We ran AM05 on the (0001) surface plane of Ti3Nb2Al2 [R-3m] (6.7-Å-thick slab) (remark: doubtful: it includes the strain energy of another functional's geometry) and found that its surface energy is 2.6 J/m2.
We ran LDA on the (001) surface plane of In3AsS2 [Immm] (11.9-Å-thick slab) (remark: doubtful: it includes the strain energy of another functional's geometry) and found that its surface energy is 0.7 J/m2.
When the (001) surface plane of Fe6CoPd5 [Immm] (11.2-Å-thick slab) is calculated with EAM (force field), the surface energy is 1.7 J/m2.
When the (11-20) surface of Co3Zn [P-6m2] (5.0 Å film) is calculated with r²SCAN+rVV10 (remark: doubtful: it includes the strain energy of another functional's geometry), the surface energy is 2.3 J/m2.
When the (010) surface of Ba2ThCu2Se5 [C2/m] (8.4 Å film) is calculated with MS-B86bl (remark: doubtful: it includes the strain energy of another functional's geometry), the surface energy is 0.5 J/m2.
When the (111) surface plane of La6In2N [Fm-3m] (11.6-Å-thick slab) is calculated with r2SCAN, the surface energy is 0.8 J/m2.
When the (11-20) surface plane of YAgSe2 [P-3m1] (12.1-Å-thick slab) is calculated with optB88-vdW (remark: doubtful: it includes the strain energy of another functional's geometry), the surface energy is 0.8 J/m2.
We ran CHGNet 0.3.0 (machine-learned potential) on the (010) surface of VCoGe [Pnma] (7.3 Å film) and found that its surface energy is 1.2 J/m2.
We ran MEAM (force field) on the (100) surface plane of Mn3Fe4 [I4mm] (3.7-Å-thick slab) and found that its surface energy is 2.0 J/m2.
We ran PET-MAD-S 1.6 (machine-learned potential) on the (11-20) surface of VMo3Ga2C2 [P3m1] (6.0 Å film) and found that its surface energy is 2.4 J/m2.
We ran PBEsol on the (100) surface plane of Y2Ge5 [Pmmn] (5.8-Å-thick slab) and found that its surface energy is 1.2 J/m2.
When the (001) surface plane of MgGa12 [Im-3] (3.9-Å-thick slab) is calculated with PBEsol, the surface energy is 0.7 J/m2.